Calculated properties

Al4CuNi2 [No. 166], (11-20) surface, film 10.1 angstroms in thickness by r2SCAN -> density of states N(E) averaged over approximately EF ± 0.2 eV 0.355 states/eV per atom
AgAu5Pd6 [No. 10], (001) surface, film 13.7 angstroms in thickness by PBEsol -> density of states N(E) averaged over approximately EF ± 0.2 eV 0.762 states/eV per atom
YAlSi [I41md], (110) surface, 5.7 Å film by HSE06 -> density of states N(E) averaged over approximately EF ± 0.2 eV 0.396 states/eV per atom
AgAlCo2 [No. 187] by HSE06 -> density of states N(E) averaged over approximately EF ± 0.2 eV 0.323 states/eV per atom, spin polarisation of the electronic states near the Fermi level -17.97 %, maximum site-projected spin moment 1.917 Bohr magnetons
ordered InP0.4Sb0.6 [No. 71], (010) surface, film 8.7 angstroms in thickness by LDA -> density of states N(E) averaged over approximately EF ± 0.2 eV 0.658 states/eV per atom
BaFeP [No. 129] by HSE06 -> density of states N(E) averaged over approximately EF ± 0.2 eV 0.511 states/eV per atom
Bi3Se2Te2 [No. 12], (110) surface, film 12.5 angstroms in thickness by BEEF-vdW -> density of states N(E) averaged over approximately EF ± 0.2 eV 0.353 states/eV per atom
C2GaGeMo4 [No. 187], (11-20) surface, film 6.2 angstroms in thickness by r2SCAN -> density of states N(E) averaged over approximately EF ± 0.2 eV 0.687 states/eV per atom
Au4RuSc5 [No. 123], (101) surface, film 12.9 angstroms in thickness by PBEsol (remark: doubtful) -> density of states N(E) averaged over approximately EF ± 0.2 eV 0.822 states/eV per atom
B2 SbU, (110) surface, film 7.8 angstroms in thickness by LDA -> density of states N(E) averaged over approximately EF ± 0.2 eV 3.504 states/eV per atom, spin polarisation of the electronic states near the Fermi level 79.67 %, maximum site-projected spin moment 2.378 Bohr magnetons
Ta2W [No. 164], (11-20) surface, film 9.1 angstroms in thickness by HISS -> density of states N(E) averaged over approximately EF ± 0.2 eV 0.754 states/eV per atom
Al2Co5Ti3 [No. 123] by PBEsol -> density of states N(E) averaged over approximately EF ± 0.2 eV 0.708 states/eV per atom, spin polarisation of the electronic states near the Fermi level 16.60 %, maximum site-projected spin moment 0.932 Bohr magnetons
Ba2CaBiO6 [R-3], (11-20) surface, 9.2 Å film by PBEsol -> density of states N(E) averaged over approximately EF ± 0.2 eV 1.045 states/eV per atom
LaPt, (110) film, ca. 13 Å thick by vdW-DF3-opt2 -> density of states N(E) averaged over approximately EF ± 0.2 eV 0.562 states/eV per atom
AmP [No. 225], (110) surface, film 8.0 angstroms in thickness by PBEsol+D4 -> density of states N(E) averaged over approximately EF ± 0.2 eV 1.325 states/eV per atom, spin polarisation of the electronic states near the Fermi level 98.98 %, maximum site-projected spin moment 5.926 Bohr magnetons
MnV2S6 [C2/m], sheet, 1 layer by r²SCAN+D3(BJ) -> density of states N(E) averaged over approximately EF ± 0.2 eV 0.418 states/eV per atom, spin polarisation of the electronic states near the Fermi level 42.44 %, maximum site-projected spin moment 3.147 Bohr magnetons
Hf2Se, (0001) film, about 12 Å thick, with Sn for the outermost Hf by r²SCAN+SOC -> density of states N(E) averaged over approximately EF ± 0.2 eV 0.347 states/eV per atom
As2Fe4Y [No. 136], (100) surface, film 3.6 angstroms in thickness by PBEsol -> density of states N(E) averaged over approximately EF ± 0.2 eV 0.903 states/eV per atom, spin polarisation of the electronic states near the Fermi level -18.31 %, maximum site-projected spin moment 2.430 Bohr magnetons
V4N2PAs [P-6m2], (11-20) surface, 4.5 Å film by PBEsol -> density of states N(E) averaged over approximately EF ± 0.2 eV 0.756 states/eV per atom
Co4Ni3 [No. 71], (100) surface, film 6.1 angstroms in thickness by r²SCAN+rVV10 -> density of states N(E) averaged over approximately EF ± 0.2 eV 0.730 states/eV per atom, spin polarisation of the electronic states near the Fermi level -72.55 %, maximum site-projected spin moment 2.107 Bohr magnetons
MgMo2Si2 [No. 127], (100) surface, film 13.2 angstroms in thickness by TM -> density of states N(E) averaged over approximately EF ± 0.2 eV 0.622 states/eV per atom
Au5Cu4, (001) film, about 7 Å thick, with Zn for the outermost Au by PBEsol (remark: doubtful) -> density of states N(E) averaged over approximately EF ± 0.2 eV 0.395 states/eV per atom
B2V, (10-11) film, thickness ~8 Å, Hf replacing the outermost V atoms by PBEsol -> density of states N(E) averaged over approximately EF ± 0.2 eV 0.336 states/eV per atom
MnV10 [No. 12], (100) surface, film 13.7 angstroms in thickness by r²SCAN+rVV10 -> density of states N(E) averaged over approximately EF ± 0.2 eV 1.294 states/eV per atom